DFT results

Q: What does r²SCAN+rVV10 give for triclinic HfZrO₄(001) [baddeleyite (001)] on top of tetragonal Ca₂ZnN₂(001)?
A: The work of separation is 1.73 J/m², the shortest distance across is 2.22 Å and the interface dipole is 3.05 eV.

Q: What does r²SCAN+rVV10 give for F-43m InAs(110) on F-43m GaP(110)?
A: The work of separation is 0.808 J/m², the shortest distance across is 2.34 Å and the interface dipole is -0.253 eV.

Q: What does r²SCAN+rVV10 give for cubic Al(110) on top of cubic ThTe(110)?
A: The work of separation is 1.58 J/m², the shortest distance across is 2.95 Å and the contact potential is 1.68 eV.

Q: What does HSE06+SOC give for Ge0.875Sn0.125/Si0.5Ge0.5 on Ge(001)?
A: The electron barrier from the first layer into the second is -0.257 eV, the hole barrier from the first layer into the second is 0.541 eV and the calculated second layer's gap is 0.668 eV.

Q: What does r²SCAN+rVV10 give for TaN(101̄1) (P6̄2m) on top of rhombohedral Ti₅Al₂C₃(0001)?
A: The work of separation is 4.06 J/m², the shortest distance across is 1.92 Å and the contact potential is -0.860 eV.

Task: estimate the r²SCAN+rVV10 with HSE06 band edges result for a monoclinic ZrO₂(111̄)/monoclinic HfO₂(111̄) stack.
Answer: valence offset (film less substrate) -0.201 eV and conduction offset (film less substrate) -0.665 eV

Task: estimate the r²SCAN+rVV10 with HSE06 band edges result for C2/m Al2O3(100) on P63/mmc CuScO2(11-22), fit 2.
Answer: valence offset (film less substrate) -2.34 eV and conduction offset (film less substrate) 0.649 eV

Task: estimate the a dielectric-dependent hybrid+SOC result for Ba₀.₅Pb₀.₅SnO₃/Ca₀.₅Pb₀.₅SnO₃ on a (001) Ba₀.₅Ca₀.₅SnO₃ substrate (remark: this method failed a lab check: barrier for electrons).
Answer: electron barrier from the first layer into the second 0.862 eV

Q: What does r²SCAN+rVV10 with HSE06 band edges give for a tetragonal BaAl₂Te₄(100)/TiO₂(110) (P4₂/mnm) stack?
A: The valence offset (film less substrate) is 2.60 eV and the conduction offset (film less substrate) is 1.24 eV.

Q: What does r²SCAN+rVV10 with HSE06 band edges give for a rhombohedral CuInO₂(011̄2)/trigonal MgBe₂N₂(0001) stack, coincidence cell 2?
A: The valence offset (film less substrate) is -0.220 eV and the conduction offset (film less substrate) is -3.96 eV.

Task: estimate the r²SCAN+rVV10 result for Fm-3m Au(111) on F-43m BP(110), fit 2.
Answer: shortest distance across 2.21 Å and interface dipole -0.00895 eV

Q: What does r²SCAN+rVV10 with HSE06 band edges give for the cubic HfN(100)/cubic AlAs(110) contact (remark: this method failed a lab check: a barrier's change between two metals on one substrate)?
A: The electron barrier is 1.22 eV and the hole barrier is 0.765 eV.

Task: estimate the r2SCAN result for BeSnAsP (Cc).
Answer: formation energy -0.27 eV per atom

Q: What does r²SCAN+rVV10 give for cubic Au(100) on top of rhombohedral AgScO₂(011̄2) (remark: this method failed a lab check: work of separation)?
A: The work of separation is 1.10 J/m².

Q: What does r²SCAN+rVV10 give for Fm-3m Ag(100) on P4/nmm NdSF(001)?
A: The shortest distance across is 2.75 Å and the interface dipole is -0.476 eV.

Q: What does r²SCAN+rVV10 give for Fm-3m TiN(100) on P63/mmc Al5C3N(0001) (remark: this method failed a lab check: work of separation)?
A: The work of separation is 1.33 J/m².

Q: What does r²SCAN+rVV10 with HSE06 band edges give for a hexagonal AlN(101̄0)/tetragonal SnO₂(110) stack, coincidence cell 3?
A: The valence offset (film less substrate) is 1.03 eV and the conduction offset (film less substrate) is 3.82 eV.

Task: estimate the r²SCAN+rVV10 result for trigonal PtSe₂(0001) on top of cubic BaTe(100).
Answer: shortest distance across 3.39 Å and interface dipole 0.773 eV

Q: What does r²SCAN+rVV10 give for tetragonal CuAl₂(211) on top of tetragonal CdZnTe₂(100) [zincblende (110)]?
A: The shortest distance across is 2.59 Å and the interface dipole is -0.263 eV.

Q: What does r2SCAN give for Ti₆N₅ (C2/m)?
A: The smallest cell that fits AlN(0001) within 2% is 159 Å² and the strain at the best simple match to AlN(0001) is 4.0 %.

Task: estimate the r2SCAN result for Pt3Mg on amorphous HfO2 (remark: a learned potential made the glass; this method failed a lab check: effective work function on HfO₂).
Answer: effective work function 4.54 eV

Task: estimate the r²SCAN+rVV10 result for ZrS2 on GaSe.
Answer: binding energy 13.0 meV/Å², spacing 3.45 Å and interface dipole 0.101 eV

Q: What does r²SCAN+rVV10 give for monoclinic TaSb₂(101̄) on top of cubic Cu(110), coincidence cell 4?
A: The work of separation is 1.90 J/m², the shortest distance across is 2.45 Å and the contact potential is 0.372 eV.

Q: What does r²SCAN+rVV10 give for P21/m HfSe3(001) on P21 HfZrO4(001) [ferroelectric hafnia (100)]?
A: The work of separation is 0.388 J/m², the shortest distance across is 3.10 Å and the interface dipole is -0.528 eV.